Calculated properties

| Compound | Case | Functional | Remark | Result |
|---|---|---|---|---|
| gaseous IrH(PF3)2 | name: hydridobis(trifluorophosphine)iridium | ωB97X-D3(BJ) | - | Hirshfeld charge of the iridium atom -0.08 e; Hirshfeld charge of the hydrogen atom 0.00 e; Hirshfeld charge on each trifluorophosphine ligand 0.04 e |
| transition state for HCl + cyclo[OSiH2OSiH2OSiH2] → HOSiH2OSiH2OSiH2Cl in the gas phase | singlet path; second reactant: a molecular model of a siloxane ring of three Si; surface modeled: silica | ωB97X-D3(BJ) | - | imaginary-mode wavenumber (magnitude) 137 cm-1; Hirshfeld charge of the first reactant fragment -0.16 e |
| an isolated pair of neutral Li and Tl atoms | lowest electronic state found | scalar-relativistic r2SCAN | - | energy of the HOMO with the atoms 1.5 Å apart -3.78 eV; energy of the HOMO with the atoms 1.6 Å apart -3.68 eV; energy of the HOMO with the atoms 1.8 Å apart -3.51 eV; energy of the HOMO with the atoms 2 Å apart -3.44 eV; energy of the HOMO with the atoms 2.2 Å apart -3.22 eV; energy of the HOMO with the atoms 2.4 Å apart -3.06 eV |
| Mn + Se system (two neutral atoms in free space) | lowest-energy state found, with respect to the isolated atoms | scalar-relativistic CCSD(T) | not checked against measurements | E_int at R = 0.9 Å 173.9 eV; E_int at R = 1 Å 107.9 eV; E_int at R = 1.2 Å 43.20 eV; E_int at R = 1.3 Å 27.15 eV; E_int at R = 1.4 Å 16.70 eV; E_int at R = 1.5 Å 9.734 eV |